First-principles data

1. Ge (Cmcm): PET-OMAD-S (machine-learned potential) shear modulus (Hill average) 30.61 GPa, Young's modulus (Hill average) 77.16 GPa, Poisson's ratio (Hill average) 0.261, Vickers hardness (empirical estimate) 4.622 GPa, longitudinal speed of sound in a polycrystal 4.402 km/s, transverse speed of sound in a polycrystal 2.505 km/s; vs measured: Ge (Fd-3m): shear modulus = 56.4 GPa (isotropic-solid value), Young's modulus = 129 GPa, microindentation hardness = 7.644 GPa; Ge (cubic, Fd-3m): Poisson's ratio = 0.278, longitudinal speed of sound = 5.295 km/s (0 K), transverse speed of sound = 3.2 km/s
2. monoclinic TiHfPb2O6 (Cm): LDA+U mean electron effective mass 0.37 m_e
3. tetragonal Bi2Cd2NaK (P4mm): PET-MAD-S 1.6 (machine-learned potential) shear modulus (Hill average) 10.63 GPa, Young's modulus (Hill average) 27.42 GPa, elastic constant C11 49.52 GPa, elastic constant C12 6.74 GPa, elastic constant C13 14.50 GPa, elastic constant C33 28.64 GPa
4. cubic OsYNaH6 (F-43m), at 12 GPa: PBEsol static dielectric constant 10
5. TiVCo2As2 (P-4m2): PBEsol formation energy -0.6 eV/atom
6. Al2PAs (R-3m): PET-OMat-S (machine-learned potential) bulk modulus 66 GPa
7. chalcopyrite copper aluminum diselenide (I-42d): r2SCAN+SOC formation energy -0.8 eV/atom
8. ZrNiSi (Imma): BEEF-vdW volume 15 Å³/atom
9. rhombohedral CdSc2O4 (R3m): AM05+U calculated band gap 2.3 eV
10. monoclinic Sc2Te2O6ClF (Pm): r2SCAN+D3(BJ) mean electronic relative permittivity 3.442, long-wavelength refractive index (mean over directions) 1.855
11. orthorhombic W2YLaN6 (Amm2): HSE06 (remark: doubtful: it includes the strain energy of another functional's geometry) energy of mixing from YWN3 and LaWN3 in the Cmcm structure 18.37 meV/atom
12. Rb5H4Cl (Immm): HSE06 (remark: without LO-TO splitting) highest zone-center phonon frequency 683 cm-1
13. rhombohedral sodium gallate (R-3m), +3% (0001) biaxial strain, out-of-plane dimension fixed: DD-RSH-CAM calculated band gap 6.2 eV
14. tetragonal CdSiN2 (I-4m2): LAK volume 20 Å³/atom
15. monoclinic SnPbTeSe (P21/m), [100], [010] shear strain component = +3.6%: PET-OMat-S (machine-learned potential) lowest optical phonon at the zone centre (negative if imaginary) -31.66 cm⁻¹
16. monoclinic CrTiNa2S4 (P2/m): PBEsol (remark: doubtful) lowest optical phonon at the zone centre (negative if imaginary) 70.37 cm⁻¹
17. KMgTlF4 (I4mm): PBEsol lowest optical phonon at the zone centre (negative if imaginary) 61.38 cm⁻¹, mean electronic relative permittivity 2.757, long-wavelength refractive index (mean over directions) 1.661, birefringence (extraordinary less ordinary index) -0.062
18. tetragonal Mg4RbSb3 (P4/mmm): HSE06 calculated smallest direct gap 1.618 eV
19. HgZn3SeTe3 (R3m): evGW0@r2SCAN calculated band gap 0.8 eV
20. tetragonal Pb2In2KCs (P4mm), [100], [001] shear strain component = +2.25%: r2SCAN mean distance to the nearest neighbour 3.308 Å, shortest distance from In to its first shell of neighbours 3.094 Å, longest distance from In to its first shell of neighbours 3.140 Å
21. monoclinic BiY3S4Se2 (Pm): PET-OMAD-S+D3(BJ) (machine-learned potential) volume 25 Å³/atom
22. monoclinic Pb3SSe2 (C2/c): LDA bulk modulus 61 GPa
23. tetragonal Y2BaO2 (I4/mmm): HSE06 formation energy -2.4 eV/atom
24. monoclinic Al2GaInN4 (C2/m), at 12 GPa: PBEsol (remark: without LO-TO splitting) highest zone-center phonon frequency 723 cm-1